Computed values

Q: What does PBEsol + Boltzmann transport with a constant mean free path give for La<sub>2</sub>C<sub>3</sub> in I-43d (DFT-r2SCAN optimised crystal structure) (remark: the same calculation in r2SCAN missed its lab check)?
A: The ordinary Hall coefficient R<sub>0</sub> in the weak-field limit at 295 K (negative for electron-like carriers) is -4.79 ×10⁻¹⁰ m³/C.

Q: What does HSE06 ΔSCF on r2SCAN+rVV10 geometries give for a Cl atom (in ClF, which has no bond to the surface; bonded to F) of reacted ClF3 (split into ClF (with no bond to the surface) and 2 × F (on Si)) on H–Si(111) (one Si–H bond per top-layer atom) (adsorbate coverage of 0.87 per nm²) (remark: not checked against measurements; other products may be lower; less sure, as electrons probably drifted into a level that the hole pulls down; a charge-transfer final state, so the main line may lie higher)?
A: The ΔE<sub>B</sub>(Cl 2p3/2) relative to Cl bound to 3 F in ClF<sub>3</sub>(g) is -8.31 eV.

Task: estimate the RPBE//rev-vdW-DF2 result for SiI<sub>2</sub>OC(CH<sub>3</sub>)(CHC(CH<sub>3</sub>)(O))* → SiIOC(CH<sub>3</sub>)(CHC(CH<sub>3</sub>)(O))* + I* on Si-terminated CoSi<sub>2</sub>(111).
Answer: activation energy from the adsorbed reactant 0.09 eV

Q: What does HISS give for an O vacancy near the interface of HfO<sub>2</sub>/SiO<sub>2</sub> on the Si(001) substrate (1.6 Å into the amorphous SiO2 from interface 2, the first interface of SiO2 with HfO2, at a site bonded to 2 Si, Fermi level at the VBM of Si, against O2 molecules) (remark: one site in one model; not checked against measurements)?
A: The formation energy for a defect charge of 0 is 5.59 eV.

Q: What does B2GP-PLYP-D3(BJ)//ωB97X-D3(BJ) give for the gas-phase dissociative ionization e⁻ + Ru(NH2)3 → Ru(NH2)2 + NH2⁺ + 2 e⁻ (remark: not checked against measurements; a ground state's spin is unsure)?
A: The thermochemical reaction threshold ΔE(0 K) is 14.44 eV.

Task: estimate the optB88-vdW//rev-vdW-DF2 result for the reaction Mo(C6H6)* → Mo(cyclo[CCHCHCHCHCH])* + H* on Mo(321) (remark: the same calculation in rev-vdW-DF2 missed its lab check; the barrier may be far too high, as the path may not begin at the reactant's lowest pose).
Answer: activation energy from the adsorbed reactant 0.88 eV

Task: estimate the RPBE//r2SCAN+rVV10 result for the ligand transfer F* + TiCl4 → Cl* + TiFCl3, which hands Cl to the added Hf atom (originally bonded to 6 F) on HfF4(100) with one added HfF4 unit (1.52 nm² cell) (remark: not checked against measurements).
Answer: reactant adsorption energy before reaction (negative means binding) 0.64 eV, energy of reaction between the separated reactants and the separated products 0.10 eV, reaction energy from the separated reactants to the adsorbed products, before desorption 0.38 eV and product desorption energy -0.28 eV

Task: estimate the r2SCAN ΔSCF on r2SCAN+rVV10 geometries result for a C atom (in C7H20NSi, which has no bond to the surface; bonded to 3 H and C; one of 2 alike) of reacted SiMe3(NEt2) (turned into C7H20NSi (with H from the slab, with no bond to the surface)) on Ru(0001) surface with a monolayer of hydrogen adsorbed at fcc hollow sites (adsorbate coverage of 0.99 per nm²) (remark: its lab check passed, but had no case like this; other products may be lower; the hole is probably overscreened in this small cell; a charge-transfer final state, so the main line may lie higher).
Answer: binding energy of the C 1s photoemission line (zero at the Fermi level, calibrated using one measured line) 286.30 eV